compound  symmetry  system  functional  remark  result
pristine Al(111)  -  band of the antisymmetric Mo-C stretch of C bonded to Mo and O (3 modes per cell) at the reacting site after the step Mo(CO)6 → Mo(CO)5* + CO*, slab model with a cell area of 1.1 nm²  r2SCAN+rVV10  such values missed their lab check in r2SCAN+rVV10; the product may have lower forms  mean harmonic wavenumber weighted by IR intensity 396 cm^-1
GaN  -  In incorporated on the Ga sublattice neighboring a native Ga interstitial, net charge +1 e  DFT (r2SCAN)  such values missed their lab check, which had only other elements  initial-state Ga 2p core-level binding energy shift relative to the pristine crystal for an atom 1.9 Å from the defect center 0.90 eV; initial-state Ga 2p core-level binding energy shift relative to pristine bulk for an atom 2.1 Å from the defect center (3rd highest value among 3 inequivalent site types at that distance) 0.69 eV; gallium 2p initial-state chemical shift in binding energy, referenced to the perfect lattice, for the atom with the 2nd highest value among 3 distinct kinds lying 2.1 Å from the centre of the defect 0.81 eV; initial-state Ga 2p core-level binding-energy shift relative to the perfect crystal (single atom 2.1 Å from the defect center, highest value among 3 inequivalent sites at that distance) 0.98 eV; Ga 2p binding energy shift from the defect-free crystal in the initial-state approximation, for one atom 3.8 Å from the defect centre (lower value of 2 site types at this distance) 0.57 eV; Ga 2p BE shift vs. defect-free bulk in the initial-state approximation (single atom 3.8 Å from the defect centre, higher-valued of 2 environments at this distance) 0.66 eV
a-In-Ga-O (cation ratio In:Ga = 1:1)  -  O atom (bonded to 2 In and 1 Ga; 3.21 Å from the defect) at interstitial H (charge -1; as H on metal; nearest metals In at 1.8 Å, In at 2.1 Å, In at 3.1 Å, Ga at 3.3 Å and Ga at 3.3 Å)  DFT (r2SCAN)  not checked against measurements; a learned potential made the glass; usually not the lowest form at this charge; includes a lasting rearrangement of the glass; without the cell's charged background, about 0.2 eV higher per unit of positive charge; with the core hole its sign may differ  initial-state O 1s binding energy relative to the average for oxygen in the defect-free film -0.62 eV; initial-state contribution to the O 1s binding energy shift, referenced to the same atom with no defect present 0.10 eV
tetragonal RuO₂  P4₂/mnm, #136  interstitial P (Pᵢ) diffusion, along the fastest axis, parallel to the (001) plane, PH₃ and H₂ partial pressures of 1 bar each, dilute-solution approximation, compound formation neglected  RPBE + harmonic transition-state theory on rescaled r2SCAN geometries and vibrations  not checked against measurements; run without spin, though r2SCAN would give the crystal moments; one saddle of the network is mostly a move of host atoms, with an assumed prefactor; a lower path may have been missed  log₁₀ of the permeability Φ (atoms m⁻¹ s⁻¹) at 100 °C -5.3
(101) surface of α-cristobalite SiO₂ with 4.9 Q³ silanols/nm²  -  gain peak (mostly the antisymmetric deformation of CH3 bonded to Hf) in the infrared difference spectrum (after less before, reacting groups only, field normal to the surface, 20 cm-1 line width) of the step O-H* + Hf(MeCp)2Me(OMe) → O-Hf(MeCp)Me(OMe)* + MeCpH, slab model with a cell area of 1.6 nm²  r2SCAN+rVV10  such values missed their lab check in r2SCAN+rVV10; the product may have lower forms  harmonic wavenumber 1418 cm^-1
amorphous Ga2O3  -  O atom (bonded to 3 Ga at 1.83 to 1.89 Å) (the highest in coupling of 3 such), defect-free, quenched sample 6  LAK on r2SCAN geometries  such values missed their lab check; a learned potential made the glass  ¹⁷O quadrupolar coupling constant C_Q 6.49 MHz
triclinic ordered GeSe₀.₂₅S₀.₇₅  P1̄, #2  C incorporated on the Ge sublattice, ordered alloy, host site 2i (neighbors: 2 × S, 1 × Se, ⟨d⟩ = 2.47 Å)  DD-RSH-CAM  -  no-phonon line energy for electron trapping by the defect in charge state +1 0.80 eV
TiSi2  Fddd  free-standing 1.24 nm thick (010) film, with a the shortest axis and c the longest, 18 atomic layers, both faces Si-terminated and cut 0.72 Å above the next Ti layer, with 4.9 H atoms/nm² adsorbed in an ordered layer on the top face, 300 K, current along [100]  RPBE on rescaled r2SCAN geometries  not checked against measurements  G_ball/W (ΔEF = -0.2 eV) 8.51 G₀/nm; G_ball/W (ΔEF = -0.1 eV) 7.98 G₀/nm; G_ball/W (ΔEF = +0.1 eV) 7.52 G₀/nm; G_ball/W (ΔEF = +0.2 eV) 7.08 G₀/nm
SiC  F-43m  F on C's site at the Si core of the 90° Shockley partial, Burgers vector 1/6⟨112⟩, line along ⟨110⟩, glide plane (111), core structure: glide set, with the double-period reconstruction, one defect per 12.3 Å of line  DFT (r2SCAN)  an electronic state is unsure  nearest-neighbour distance of F in the bulk, charge state +2 1.79 Å; Löwdin partial charge of F in the bulk for the +2 charge state -0.43 e; Hirshfeld magnetic moment of F in the bulk in charge state +2 0.05 Bohr magnetons
a-In-Zn-O (cation ratio In:Zn = 1:5)  -  Zn atom (bonded to 4 O at 1.93 to 2.01 Å) (the higher in coupling of 2 such), defect-free, melt-quenched sample 4  r2SCAN with semicore states  such values missed their lab check; a learned potential made the glass  C_Q (e²qQ/h) of ⁶⁷Zn 6.5 MHz
OH-terminated α-Al₂O₃(0001) with terminal and bridging OH densities of 5.1 and 5.1 nm⁻², respectively  -  C atom (in C9H24HfN3; bonded to 2 H, N and C; one of 3 alike) of the adsorbed product of the step O-H* + Hf(NEtMe)4 → O-Hf(NEtMe)3* + HNEtMe, surface coverage 0.73 nm⁻²  r2SCAN+rVV10  the product may have lower forms  carbon–hydrogen bond length 1.10 Å; carbon–nitrogen bond length 1.45 Å; C-C bond distance 1.52 Å; vertical distance above the highest heavy atom of the adsorbate-free surface 3.3 Å
a-Ga-Zn-O (cation ratio Ga:Zn = 1:5)  -  Zn atom (bonded to 4 O; 2.90 Å from the defect) at interstitial H (charge +1; as a hydroxyl; nearest metals Zn at 2.5 Å, Zn at 2.5 Å, Ga at 2.7 Å, Zn at 2.9 Å and Zn at 3.3 Å)  DFT (r2SCAN)  such values missed their lab check; a learned potential made the glass  C_Q (e²qQ/h) of ⁶⁷Zn 25.1 MHz; electric-field-gradient (EFG) asymmetry η 0.42
an intermediate of the gas-phase ligand exchange MoH2(EtCp)2 + AlH3 → MoH3(EtCp) + AlH2(EtCp)  -  singlet, with both the old and the new bonds  r2SCAN-D4//ωB97X-D3(BJ)  not checked against measurements  enthalpy relative to the separated reactants at 298 K -8.2 kJ/mol
clean ZrN(100)  -  ordered monolayer of the amine C8H19N (R-NH2 → RNH2*, R = octyl), 4.77 molecules per square nanometre, with 1 in the computational cell  rev-vdW-DF2  not checked against measurements  monolayer formation energy per molecule from the uncoated substrate and the vapor (negative values favorable) -1.51 eV; area-normalized reaction energy with respect to the uncoated substrate and the vapor (negative values favorable) -7.2 eV/nm²; work function of the bare surface 2.73 eV
wurtzite ZnO with Y on 4.17% of the cation sites and compensating vacancies on 2.08% of the cation sites  -  stress-free, one quasi-random Zn45Y2O48 cell, single domain  r2SCAN+rVV10  this method missed its lab check  d33 piezoelectric coefficient 12.9 pm/V; d31 piezoelectric coefficient -6.1 pm/V; d15 piezoelectric coefficient -13.0 pm/V; clamped-film piezoelectric coefficient d33,f along c 6.74 pm/V
trimethylindium on clean Ru(101̄0)  -  coverage 1.09 per nm², reacted: split into InCH3 (on Ru) and 2 × CH3 (on Ru), 2 In-C bonds opened  rev-vdW-DF2  -  length of the shortest adsorbate-to-surface In-Ru bond 2.79 Å
diamond (C)  -  substitutional Mo, charge 0, spin 1, about Td symmetry, nucleus: Mo with 12 C at 1.86 to 2.59 Å, part of the defect and with the most spin  r2SCAN on HSE06 geometries  transition-metal guests' couplings missed their lab check; the orbital term is left out, and may be large  isotropic ⁹⁵Mo hyperfine coupling a 42.0 MHz; anisotropic ⁹⁵Mo hyperfine constant b (A∥ = a + 2b) 0.00 MHz
Cu  Fm-3m  Rh-F pair (Rh on Cu's site and F on Cu's site), 108-site supercell, 2.97 Å apart, on lattice sites 2.53 Å apart, sharing no host neighbours  DFT (r2SCAN)  -  closest F-Cu contact 2.18 Å; off-center displacement of F 0.57 Å
In-Ga-Zn oxide (amorphous, 2:3:1 metal atomic ratio)  -  O atom (of a hydroxyl; neighbours In at 2.09 Å (which has 6 O), Ga at 2.15 Å (5 O), In at 2.29 Å (6 O); H at 0.978 Å; 0.98 Å from the defect) at interstitial H (charge +1; as a hydroxyl; nearest metals Ga at 2.5 Å, In at 2.6 Å, Ga at 2.7 Å, In at 2.9 Å and Ga at 2.9 Å)  HSE06 ΔSCF on r2SCAN geometries  a learned potential made the glass; without the cell's charged background, about 0.2 eV higher per unit of positive charge  O 1s chemical shift in binding energy, referenced to the average of all O sites in the defect-free film 1.50 eV
ligand redistribution SiH₂ClCH₃(g) + AlH₃(g) → SiH₃Cl(g) + AlH₂(CH₃)(g)  -  -  PW6B95-D3(BJ)//ωB97X-D3(BJ)  not checked against measurements  enthalpy of reaction at 298 K 6.9 kJ/mol
In-Ga-Zn oxide (amorphous, 2:1:2 metal atomic ratio)  -  Zn atom (bonded to 4 O; 3.26 Å from the defect) at interstitial H (charge +1; as a hydroxyl; nearest metals Zn at 2.5 Å, In at 2.6 Å, In at 2.7 Å, Zn at 2.9 Å and In at 3.1 Å)  DFT (r2SCAN)  not checked against measurements; a learned potential made the glass; without the cell's charged background, about 0.2 eV higher per unit of positive charge; with the core hole its sign may differ  initial-state Zn 1s binding energy relative to the average for zinc in the defect-free film -0.52 eV; initial-state contribution to the Zn 1s binding energy shift, referenced to the same atom with no defect present 0.03 eV
hydroxylated monoclinic-phase HfO₂(1̄11) at 2.3 terminal OH, 2.3 bridging OH and 2.3 H₂O per nm²  -  reaction O-H* + Hf(NEtMe)4 → O-Hf(NEtMe)3* + HNEtMe (first ligand exchange), computational cell spanning 1.31 nm^2  r2SCAN+rVV10  other bonds change too  zero-point energy correction to the activation barrier from the adsorbed state -0.05 eV; ZPE contribution to ΔE_rxn (separated products relative to separated reactants) -0.01 eV
otherwise clean InN(10-10)  -  reaction C2H5* → H* + C2H4(g) (β-hydride elimination; the group's β H atom goes to a surface N atom that is three or more bonds from its site) at two bonded surface atoms (In-C2H5 and N-H), 1.61 nm² cell  RPBE//r2SCAN+rVV10  not checked against measurements  activation barrier 1.04 eV; backward barrier from the adsorbed products 1.05 eV
HBr/Ge(100)-(2×1) with SH and H on opposite ends of each dimer and every SH on the same side of the row  -  adsorbed without dissociation, 0.78/nm²  HSE06-D3//r2SCAN+rVV10  not checked against measurements  adsorption energy, defined as E(adsorbate/surface) − E(surface) − E(free adsorbate) -0.39 eV
N₂H₄* → NH₂NH* + H* on Mo(110) already carrying 12.5 × 10¹⁴ CO/cm²  -  periodic surface cell of 1.12 square nanometres  RPBE//rev-vdW-DF2  not checked against measurements  ΔE of reaction with adsorbates at infinite separation -0.34 eV
reaction SiH₄* + F* → SiH₃* + HF* on Si-terminated TaSi₂(101̄2) precovered with 15.7 F per nm²  -  periodic surface cell of 1.53 square nanometres  optB88-vdW//rev-vdW-DF2  the same calculation in rev-vdW-DF2 missed its lab check on clean surfaces' barriers; the layer has a lower arrangement that the search missed; the surface itself rearranges; the layer rearranges into a lower form than its reference; the search may have missed a lower arrangement of the layer; may include a further rebuilding of the surface; a lower path, on which other bonds change too, may exist; it binds differently on the clean surface  change in apparent activation energy relative to the clean surface, both measured from the gas phase 1.01 eV
W–O bond cleavage in WO₂(OH)-OWO₂OH (WO₃ cluster model) by two HF molecules in aqueous solution  -  reactants plus 3 explicit H2O, preformed etchant complex conc. 1 M, incoming group attaches to the metal first  r2SCAN-D4/SMD//B3LYP-D4  this method missed its lab check; includes the metal's uptake of water; the metal may hold too few waters; forms with a further bridge, which can be much lower, were left out  reactant-complex free energy at 25 °C, referenced to the free reactants -13.6 kJ/mol; ΔG‡(TS1) vs. separated reactants (W–F formation + H transfer, 25 °C) -12.1 kJ/mol; Gibbs free energy at 25 °C of intermediate Int1 (after the metal binds a new ligand other than water, before bond cleavage) referenced to the infinitely separated reactants -64.2 kJ/mol; TS2 free energy referenced to the free reactants (H-transfer step, T = 25 °C) -24.4 kJ/mol; ΔG of the second intermediate vs. separated reactants (bond intact, new ligand other than H2O on the metal, 25 °C) -31.2 kJ/mol; G_rel of the 3rd TS (W-O bond-breaking step, T = 25 °C, zero at isolated reactants) -14.3 kJ/mol
gas-phase dissociative electron attachment e⁻ + WCp2H2 → WCpH2 + Cp⁻  -  -  CCSD(T)//ωB97X-D3(BJ)  not checked against measurements; some of this molecule's thresholds have a large triples correction; a ground state's spin is unsure  thermodynamic threshold energy at 0 K 3.88 eV
AlN  -  Si incorporated on the Al sublattice neighboring a N-site vacancy, spin state with total moment 1 μB for defect charge +1 and 0 μB for defect charge 0  HISS  -  generalised configuration coordinate offset ΔQ between the +1 and 0 charge states 1.40 amu^½ Å; maximum atomic displacement between charge states +1 and 0 0.12 Å
non-crystalline SiOₓ of composition x = 1.75 (Si₄₀O₇₀ cell)  -  one He atom, at one cell's bottleneck, in a ring of 7 Si and 6 O atoms, centred 2.45 Å from the nearest atom of the undisturbed glass, closest contact He to O 2.52 Å  rev-vdW-DF2 on r2SCAN+rVV10 geometries  not checked against measurements; the glass is a bond-switching model  gas permeation barrier, taken as the maximum insertion energy along the easiest path through the glass with respect to the free gas 0.09 eV; migration energy Em (deepest site to the peak of the lowest-barrier path across the glass) 0.14 eV
Mn/Ni(100), single adatom at a close-packed step  -  -  RPBE  the same calculation in r2SCAN+rVV10 missed its lab check on barriers  upper-terrace diffusion barrier (hopping) 0.476 eV; Ed for hopping along the lower side of the step edge 0.293 eV; energy barrier for an adatom at the upper step edge to hop down to the lower terrace 0.804 eV; ESB for a descending hop (descent transition state relative to terrace transition state) 0.388 eV; interlayer diffusion barrier by the exchange (push-out) mechanism, from the upper step edge 0.811 eV; additional step-edge barrier for exchange descent, taken as descent saddle energy minus terrace saddle energy 0.395 eV
a-Ga-Zn-O (cation ratio Ga:Zn = 1:1)  -  O atom (bonded to 1 Ga and 2 Zn at 1.80 to 1.94 Å) (the lower in coupling of 2 such), defect-free, melt-quenched sample 7  r2SCAN with semicore states  such values missed their lab check; a learned potential made the glass  ¹⁷O quadrupolar coupling constant C_Q 3.76 MHz